Calculated properties

Formula, Symmetry, Theory, Result, experiment
cubic cesium bismuthide, #225, DFT-HSE06, computed minimum vertical gap between the valence and conduction bands 1.40 eV; computed band gap with SOC 0.54 eV; computed minimum direct band gap with spin-orbit coupling 0.97 eV, band gap 0.55 eV (β)
RbTl2MnCl6, P21/c, r2SCAN+U+rVV10, computed minimum vertical gap between the valence and conduction bands 0.71 eV; computed band gap with SOC 0.69 eV, -
monoclinic RbCaTiBr6 (rubidium calcium titanium bromide), #15, DFT-HSE06, computed minimum vertical gap between the valence and conduction bands 2.68 eV, -
tetragonal KBa2Ta3O10 (potassium barium tantalum oxide), #123, DFT-HSE06, computed minimum vertical gap between the valence and conduction bands 3.86 eV; computed band gap with SOC 3.47 eV; computed minimum direct band gap with spin-orbit coupling 3.77 eV, KBa2Ta3O10 (phase not stated): band gap 3.5 eV (powder)
tetragonal iron digermanide, #136, DFT-HSE06, computed minimum vertical gap between the valence and conduction bands 0.87 eV, -
triclinic HgInAlTe2Se2, #1, DFT-HSE06, computed minimum vertical gap between the valence and conduction bands 1.66 eV; computed band gap with SOC 1.52 eV; computed minimum direct band gap with spin-orbit coupling 1.52 eV, -
rhombohedral Bi2GeTe4, #166, DFT-HSE06, computed minimum vertical gap between the valence and conduction bands 1.03 eV; computed band gap with SOC 0.00 eV, "band gap 0.19 eV (trigonal), band gap 0.2 eV (0 K)"
tetragonal Tl2NbOCl5, #107, DFT-HSE06, computed minimum vertical gap between the valence and conduction bands 3.17 eV; computed band gap with SOC 2.97 eV; computed minimum direct band gap with spin-orbit coupling 3.14 eV, -
trigonal Rb3Cd2NiF9 (rubidium cadmium nickel fluoride), #164, DFT-HSE06, computed minimum vertical gap between the valence and conduction bands 5.25 eV, -
hexagonal Na2Cu2TeSe, #187, DFT-HSE06, computed minimum vertical gap between the valence and conduction bands 0.71 eV; computed band gap with SOC 0.52 eV; computed minimum direct band gap with spin-orbit coupling 0.52 eV, -
monoclinic Ca2PbVCl8 (calcium lead vanadium chloride), #10, DFT-HSE06, computed minimum vertical gap between the valence and conduction bands 3.70 eV; computed band gap with SOC 3.13 eV, -
C11H14N2O4S, P21, DFT-HSE06, computed minimum vertical gap between the valence and conduction bands 4.23 eV; computed band gap with SOC 4.06 eV, -
monoclinic K2TeS4, #12, DFT-HSE06, computed minimum vertical gap between the valence and conduction bands 2.45 eV; computed band gap with SOC 2.35 eV; computed minimum direct band gap with spin-orbit coupling 2.43 eV, -
monoclinic Tl2BaPaSe4 (thallium barium protactinium selenide), #10, DFT-HSE06, computed minimum vertical gap between the valence and conduction bands 1.84 eV, -
tetragonal NiAs2O4, #135, DFT-HSE06, computed minimum vertical gap between the valence and conduction bands 4.20 eV, -
Th3Am2O9, I-4m2, DFT-HSE06, computed minimum vertical gap between the valence and conduction bands 1.96 eV, -
monoclinic Mg2Ge2As3P, #5, GW (G0W0@r2SCAN), computed minimum vertical gap between the valence and conduction bands 1.98 eV; renormalisation factor Z at the valence-band maximum 0.76; Z(CBM) 0.78; computed band gap with SOC 1.95 eV; computed minimum direct band gap with spin-orbit coupling 1.95 eV, -
CaAc2NpO6, P21/c, r2SCAN+U, computed minimum vertical gap between the valence and conduction bands 2.56 eV; computed band gap with SOC 2.39 eV, -
ThPuCl6, R-3, DFT-HSE06, computed minimum vertical gap between the valence and conduction bands 1.35 eV, -
rhombohedral Li2CdGeBr6, #146, DFT-HSE06, computed minimum vertical gap between the valence and conduction bands 3.65 eV; computed band gap with SOC 3.36 eV, -
orthorhombic RbPSe2S, #71, DFT-HSE06, computed minimum vertical gap between the valence and conduction bands 2.02 eV; computed band gap with SOC 1.99 eV, -
Fr2PdAs2, Cmcm, DFT-HSE06, computed minimum vertical gap between the valence and conduction bands 1.81 eV; computed band gap with SOC 1.34 eV; computed minimum direct band gap with spin-orbit coupling 1.80 eV, -
trigonal Ba2(BO3)I, #164, DFT-HSE06, computed minimum vertical gap between the valence and conduction bands 5.22 eV; computed band gap with SOC 5.21 eV; computed minimum direct band gap with spin-orbit coupling 5.21 eV, -
monoclinic BaCuBe2F8 (barium copper beryllium fluoride), #12, DFT-HSE06, computed minimum vertical gap between the valence and conduction bands 4.80 eV, -
GdMnGe2O7, Cmme, DFT-HSE06, computed minimum vertical gap between the valence and conduction bands 3.77 eV, -
trigonal LiSrIrF6 (lithium strontium iridium fluoride), #149, DFT-HSE06, computed minimum vertical gap between the valence and conduction bands 4.79 eV; computed band gap with SOC 4.42 eV; computed minimum direct band gap with spin-orbit coupling 4.42 eV, -
rhombohedral EuHgBr2 (europium mercury bromide), #166, DFT-HSE06, computed minimum vertical gap between the valence and conduction bands 3.15 eV; computed band gap with SOC 2.91 eV, -
K2Ti2O5, C2/m, DFT-HSE06, computed minimum vertical gap between the valence and conduction bands 5.06 eV; computed band gap with SOC 5.05 eV, -
tetragonal AgAlSiS4, #82, DFT-HSE06, computed minimum vertical gap between the valence and conduction bands 4.27 eV; computed band gap with SOC 4.01 eV, -
rhombohedral Rb3Ce3ThSe8 (rubidium cerium thorium selenide), #166, DFT-HSE06, computed minimum vertical gap between the valence and conduction bands 3.02 eV, -
Ge3Te2Se, P-3m1, GW (G0W0@HSE06), computed minimum vertical gap between the valence and conduction bands 0.41 eV; renormalisation factor Z at the valence-band maximum 0.79; Z(CBM) 0.78, -
K4Br3Cl, Pm-3m, r2SCAN+rVV10, computed minimum vertical gap between the valence and conduction bands 5.20 eV, -